According to ωB97M-V/SMD//B3LYP-D4, the first transition structure in the reaction where the H2F3⁻ anion cleaves the Si–N bond of Si(OH)2F–NHSiH3 (a molecular model of silicon nitride) in water (3 further explicit waters, etchant at 1 mol/L, associative path; at this point: Si-F forms and H transfer) has a Si-N Wiberg bond order (bond to the leaving group) of 0.67, an intrinsic atomic orbital charge on the central Si of 1.92 e, an intrinsic atomic orbital charge on the leaving N of -1.13 e and a Si-F Wiberg bond order (forming bond) of 0.17.